PtTi4Al5 [P4/m, #83], under uniaxial strain of +1.2% in the [001] direction
functional: DFT-r2SCAN
volume: 15.8 Å³ per atom